Calculated properties

Crystal; Symmetry; System; Method; Remark; Result
rhombohedral RuBiO3; R3c, no. 161; -; DFT (PBE); -; near-Fermi-level density of states (DOS, window half-width ≈ 0.2 eV) 0.694 states/eV per atom
rhombohedral Al4NPSb2; R3m, no. 160; at 2 GPa; DFT (PBE); -; near-Fermi-level density of states (DOS, window half-width ≈ 0.2 eV) 0.147 states/eV per atom
CdZnTe2; R-3m; -; DFT-LDA; -; "near-Fermi-level density of states (DOS, window half-width ≈ 0.2 eV) 0.469 states/eV per atom; average band velocity magnitude at EF 6.049 10⁵ m/s"
hexagonal ordered Ta0.25Nb0.75N; P-6m2, no. 187; +1.5% biaxial strain in the (0001) plane, other dimensions held; DFT (PBE); doubtful; near-Fermi-level density of states (DOS, window half-width ≈ 0.2 eV) 0.101 states/eV per atom
trigonal CdGe2Te3; P-3m1, no. 164; -; r2SCAN meta-GGA; doubtful; near-Fermi-level density of states (DOS, window half-width ≈ 0.2 eV) 0.064 states/eV per atom
CoTi; Pm-3m; -; DFT (PBEsol); -; "near-Fermi-level density of states (DOS, window half-width ≈ 0.2 eV) 1.088 states/eV per atom; average band velocity magnitude at EF 3.242 10⁵ m/s; electron spin polarization in an energy window around EF 13.28 %; maximum atom-resolved spin moment 0.720 Bohr magnetons"
rhombohedral V5CN4; R-3m, no. 166; at 3 GPa; DFT-LDA; -; near-Fermi-level density of states (DOS, window half-width ≈ 0.2 eV) 0.726 states/eV per atom
monoclinic SnInZn3Ag3; Pm, no. 6; -; DFT (PBE); -; near-Fermi-level density of states (DOS, window half-width ≈ 0.2 eV) 0.336 states/eV per atom
orthorhombic Zr2HfN3; Immm, no. 71; +2% biaxial strain in the (100) plane, other dimensions held; optB88-vdW; -; near-Fermi-level density of states (DOS, window half-width ≈ 0.2 eV) 0.336 states/eV per atom
tetragonal NbHfCN; P4/mmm, no. 123; -; rSCAN; -; "near-Fermi-level density of states (DOS, window half-width ≈ 0.2 eV) 0.344 states/eV per atom; average band velocity magnitude at EF 8.194 10⁵ m/s"
trigonal Mn3CdTe4; P-3m1, no. 164; at 4.5 GPa; optB86b-vdW; -; "near-Fermi-level density of states (DOS, window half-width ≈ 0.2 eV) 0.472 states/eV per atom; electron spin polarization in an energy window around EF 16.11 %; maximum atom-resolved spin moment 3.797 Bohr magnetons"
TiMoRu2N2; P4mm; -; DFT (PBEsol); -; near-Fermi-level density of states (DOS, window half-width ≈ 0.2 eV) 0.769 states/eV per atom
delta-niobium mononitride; -; at 3 GPa; DFT (PBE); -; "near-Fermi-level density of states (DOS, window half-width ≈ 0.2 eV) 0.490 states/eV per atom; average band velocity magnitude at EF 8.267 10⁵ m/s"
monoclinic Cu3AgNi2; Pm, no. 6; +2.4% biaxial strain in the (001) plane, other dimensions held; LAK; -; near-Fermi-level density of states (DOS, window half-width ≈ 0.2 eV) 0.614 states/eV per atom
RuCuAl2; P4/mmm; -2% biaxial strain in the (100) plane; DFT (PBEsol); -; "near-Fermi-level density of states (DOS, window half-width ≈ 0.2 eV) 0.295 states/eV per atom; average band velocity magnitude at EF 6.653 10⁵ m/s; E_strain 8.128 meV/atom; avg. in-plane stress (+ = tension) -5.237 GPa"
Ba3N; P63/mcm; +1% uniaxial strain along [0001], other dimensions held; DFT (PBE); -; "near-Fermi-level density of states (DOS, window half-width ≈ 0.2 eV) 0.781 states/eV per atom; E_strain 0.614 meV/atom; σ_uniaxial (tensile > 0) 0.501 GPa"
Sn2CGe; R3m; -1% biaxial strain in the (10-10) plane; DFT-LDA; -; "near-Fermi-level density of states (DOS, window half-width ≈ 0.2 eV) 0.162 states/eV per atom; average band velocity magnitude at EF 4.227 10⁵ m/s; E_strain 1.905 meV/atom; avg. in-plane stress (+ = tension) -1.458 GPa"
hexagonal PtNbS2Se2; P-6m2, no. 187; -; rev-vdW-DF2; -; near-Fermi-level density of states (DOS, window half-width ≈ 0.2 eV) 0.697 states/eV per atom
Hf3Zr2C2N3; R3m; -1.6% biaxial strain in the (0001) plane; PW91; -; "near-Fermi-level density of states (DOS, window half-width ≈ 0.2 eV) 0.235 states/eV per atom; E_strain 10.32 meV/atom; avg. in-plane stress (+ = tension) -8.515 GPa"
hexagonal Cu6WTa; P-6m2, no. 187; -; DFT (PBEsol); -; near-Fermi-level density of states (DOS, window half-width ≈ 0.2 eV) 0.762 states/eV per atom
CaMn2SbBi; P3m1; +1.6% uniaxial strain along [11-20]; DFT-LDA; doubtful; near-Fermi-level density of states (DOS, window half-width ≈ 0.2 eV) 0.491 states/eV per atom
L12 In3Sc; -; -; r2SCAN meta-GGA; -; "near-Fermi-level density of states (DOS, window half-width ≈ 0.2 eV) 0.459 states/eV per atom; average band velocity magnitude at EF 6.658 10⁵ m/s; Hill-averaged shear modulus GH 24.74 GPa; E_Hill 65.80 GPa; single-crystal elastic constant C11 101.7 GPa; single-crystal elastic constant C12 45.89 GPa"
SnVN2; R-3m; -; DFT (PBE); -; "near-Fermi-level density of states (DOS, window half-width ≈ 0.2 eV) 0.357 states/eV per atom; average band velocity magnitude at EF 4.621 10⁵ m/s"
Fe7Co; Im-3m; -; DFT (PBE); -; "near-Fermi-level density of states (DOS, window half-width ≈ 0.2 eV) 0.825 states/eV per atom; electron spin polarization in an energy window around EF 29.70 %; maximum atom-resolved spin moment 2.361 Bohr magnetons"